Computed values

Q: What does GGA-PBEsol give for C3 Ti2 V1 (Immm, #71) (under biaxial strain of +0.5% in the (100) plane)?
A: The density of states within about 0.2 eV of the Fermi level is 0.333 states/eV per atom, the energy relative to the unstrained cell is 0.865 meV/atom and the mean in-plane stress, positive in tension is 3.088 GPa.

Task: estimate the PW91 result for tungsten carbide (P6₃mc, #186) (with the lattice vectors of WN) (remark: doubtful).
Answer: density of states within about 0.2 eV of the Fermi level 0.239 states/eV per atom and mean Fermi velocity 3.690 10⁵ m/s

Task: estimate the vdW-DF-cx result for Hg1 Se1 Sn1 Te1 (R3m, #160) (remark: doubtful: it includes the strain energy of another functional's geometry).
Answer: formation energy -0.20 eV/atom

Task: estimate the GGA-PBEsol result for Al3 As1 Bi2 (P3m1, #156).
Answer: lowest optical phonon at the zone centre (negative if imaginary) 28.73 cm⁻¹

Task: estimate the GGA-PBEsol result for K1 O6 Sc1 Zr2 (P4/mmm, #123).
Answer: volume 13.4 Å³/atom

Q: What does GGA-PBE give for Hf3 O8 Sn1 (Pmm2, #25) (-2% uniaxial strain parallel to [100]) (remark: doubtful)?
A: The hole mass (harmonic mean over directions) is 1.436 m_e.

Task: estimate the MACE-MPA-0 (machine-learned potential) result for rhombohedral cesium germanium trichloride (R3m, #160) (with the lattice vectors of CsGeBr₃).
Answer: elastic constant C44 4.25 GPa, Poisson's ratio (Hill average) 0.237, longitudinal speed of sound in a polycrystal 1.931 km/s, transverse speed of sound in a polycrystal 1.134 km/s and elastic Debye temperature 110.5 K

Task: estimate the mBJ result for Ge1 O6 Zr2 (C2, #5) (remark: doubtful).
Answer: hole mass (harmonic mean over directions) 6.088 m_e

Q: What does GGA-PBE give for α-PbO2-type magnesium hydride (under biaxial strain of +1% in the (001) plane) (remark: doubtful)?
A: The mean electron effective mass is 0.52 m_e.

Task: estimate the GGA-PBEsol result for Al1 O6 Y3 (R3, #146).
Answer: mean electron effective mass 0.54 m_e

Q: What does AM05 give for Ca2ZrRuO6 (P4/mmm) (remark: not the ground state; doubtful)?
A: The net magnetic moment is 0.00 μB/atom.

Q: What does GGA-PBE give for rock-salt yttrium antimonide (at a pressure of 1.5 GPa)?
A: The density of states within about 0.2 eV of the Fermi level is 0.144 states/eV per atom.

Q: What does GGA-PBEsol give for Cd1 Mn1 Te2 (Cm, #8) (+3% strain along the [100] axis, no transverse cell relaxation)?
A: The mean distance to the nearest neighbour is 2.724 Å, the shortest distance from Mn to its first shell of neighbours is 2.690 Å and the longest distance from Mn to its first shell of neighbours is 2.729 Å.

Task: estimate the PET-OMat-S (machine-learned potential) result for Sr2ZrSnO6 (P4/m).
Answer: volume 14.0 Å³/atom

Q: What does rev-vdW-DF2 give for C2 Ge1 Si2 (R3m, #160) (at a pressure of 6 GPa)?
A: The change in volume is -6.393 %.

Q: What does TPSS give for ordered W₀.₅Mo₀.₅O₃ (Fm3̄m, #225)?
A: The calculated smallest direct gap is 0.240 eV.